Q: What does DFT (r2SCAN) give for HfNbAl₄ (#216)?
A: The perceptual lightness L* is 78, the CIE a* is 0.00, the colour coordinate b* is 1 and the metric chroma C*ab is 1.

Task: estimate the DFT (r2SCAN) result for Ca2Rh3Ir2B4 (Fmmm).
Answer: perceptual lightness L* 75, CIE a* 0.00, colour coordinate b* 4 and metric chroma C*ab 4